DFT results

According to PBEsol+U, a neutral Mg vacancy in MgZnO2 in Cmmm (32-atom cell) has a net spin magnetization integrated over the cell of 2 μ_B and a max. atomic spin moment m_s of 0.339 μ_B.
According to PBE0@PBE, Hf-site Zr (ZrHf) in a sheet of SnGeHf2O6 (1 out of 6) has a theoretical widest band gap in the vicinity of the Fermi level of 5.018 eV and a theoretical electronic gap between occupied and empty levels of 5.018 eV.
According to LAK, the neutral Sn vacancy (VSn) (site 2 of 5) in SiSn in Cm (30-atom host supercell) has a density of states within about 0.4 eV of the Fermi energy of 0.214 states/eV per atom.
At the DFT-PBE level, the (110) surface of Pb6S5Se in P2/m (11.1 Å film) shows a conduction band minimum below the vacuum level of 4.00 eV.
According to DFT (LDA), a freestanding sheet of InGaSe2 in R3m (3-layer stack) (remark: doubtful) has a conduction band minimum below the vacuum level of 5.04 eV.
At the DFT-PBE level, a neutral H interstitial (H_i) in AlCu in P4/mmm (Al-rich environment, 32 atoms per supercell) shows an E_f of 1.04 eV.
According to DFT-PBE, Cd6S3TeSe2 in P31m has a lattice parameter along the a axis of 7.506 angstrom, a unit cell dimension c of 7.087 angstrom, a crystallographic density D_x of 5.072 g/cc, a mean nearest-neighbour distance of 2.614 angstrom and a separation of the closest pair of atoms of 2.568 angstrom.
At the PW91 level, B2 AuZn shows a density of states within about 0.4 eV of the Fermi energy of 0.235 states/eV per atom.
At the DFT-PBE level, I-site Te (TeI) in B1 rubidium iodide (1 out of 16) shows a substitutional energy of 2.66 eV.
At the DFT-HSE06 level, the (001) facet of PtPdTe4 in P21/c (6.6 Å thick layer) shows an E_vac − E_VBM of 5.19 eV.
At the SevenNet-0 (machine-learned potential) level, FeSO4F in C2/c (remark: not the ground state) shows a mean atomic volume of 12.5 Å^3/atom.
At the DFT-PBE level, vanadium-site Mo (Mo_V) in calcium metavanadate in C2/m (dopant: Mo, 25%) shows a net spin magnetization integrated over the cell of 1 μ_B and a max. atomic spin moment m_s of 0.363 μ_B.
According to rev-vdW-DF2, Zn-site Li (LiZn) (site 3 of 3) in Zn3In2S6 in P3m1 (1 out of 9) has a substitutional energy of -1.03 eV.
At the RPBE level, the (010) surface of TiAl2 in Cmmm (12.1 Å film) shows a density of states within about 0.2 eV of the Fermi energy of 0.460 states/eV per atom.
According to SevenNet-0 (machine-learned potential), the neutral S vacancy (VS) in Pb3S2Se in I4/mmm (30-atom supercell, elemental reference states) has an E_f of 1.36 eV.
At the DFT-PBEsol level, GaAl3As4 in P-3m1 shows a density of states within about 0.4 eV of the Fermi energy of 0.304 states/eV per atom.